Simulation summary

amorphous InGaZnO4, In atom (neighbours O at 2.05, 2.12, 2.14, 2.28 and 2.36 Å; H at 1.99 Å; nearest metal Zn at 2.94 Å; 1.99 Å from the defect) at an O vacancy holding one H (charge 0; as H on metal; the missing O was bonded to 3 In and 1 Zn; nearest metals Zn at 1.8 Å, In at 2.2 Å, In at 2.4 Å, In at 2.4 Å and Ga at 3.7 Å); r²SCAN (remark: not checked against measurements; a learned potential made the glass; it may ionize in a larger cell; this method's Ga and In couplings were 30 to 70% too small in two measured radicals; the isotropic part lacks core polarization; this form is never the stable one in HSE06); ¹¹⁵In isotropic hyperfine coupling constant: 579 MHz; smallest-magnitude principal value of the ¹¹⁵In hyperfine tensor: 558 MHz; A_mid(¹¹⁵In) (hyperfine principal value of intermediate magnitude): 558 MHz; ¹¹⁵In HFCC (largest-magnitude principal component): 620 MHz
amorphous In-Ga-Zn-O (In:Ga:Zn = 3:1:1), In atom (neighbours O at 2.10, 2.16, 2.21, 2.33 and 2.41 Å; H at 1.93 Å; nearest metal Zn at 2.85 Å; 1.93 Å from the defect) at an O vacancy holding one H (charge 0; as H on metal; the missing O was bonded to 2 In and 1 Zn; nearest metals In at 1.9 Å, Zn at 2.0 Å, In at 2.5 Å, Ga at 3.3 Å and In at 3.5 Å); HSE06 on r2SCAN geometries (remark: not checked against measurements; a learned potential made the glass; it may ionize in a larger cell; this method's Ga and In couplings were 30 to 70% too small in two measured radicals; the isotropic part lacks core polarization; this form is never the stable one in HSE06); ¹¹⁵In isotropic hyperfine coupling constant: 197 MHz; smallest-magnitude principal value of the ¹¹⁵In hyperfine tensor: 186 MHz; A_mid(¹¹⁵In) (hyperfine principal value of intermediate magnitude): 188 MHz; ¹¹⁵In HFCC (largest-magnitude principal component): 217 MHz
amorphous In-Ga-Zn-O (In:Ga:Zn = 2:3:1), In atom (neighbours O at 2.07, 2.08, 2.09, 2.24, 2.25 and 2.41 Å; nearest metal Ga at 3.09 Å; 7.07 Å from the defect) at an O vacancy holding one H (charge 0; as H on metal; the missing O was bonded to 1 In and 2 Ga; nearest metals Ga at 1.7 Å, In at 2.2 Å, Ga at 2.4 Å, Ga at 3.4 Å and Ga at 3.8 Å); r²SCAN (remark: not checked against measurements; a learned potential made the glass; this method's Ga and In couplings were 30 to 70% too small in two measured radicals; the isotropic part lacks core polarization; this form is never the stable one in HSE06); ¹¹⁵In isotropic hyperfine coupling constant: 72.8 MHz; smallest-magnitude principal value of the ¹¹⁵In hyperfine tensor: 68.3 MHz; A_mid(¹¹⁵In) (hyperfine principal value of intermediate magnitude): 69.4 MHz; ¹¹⁵In HFCC (largest-magnitude principal component): 80.6 MHz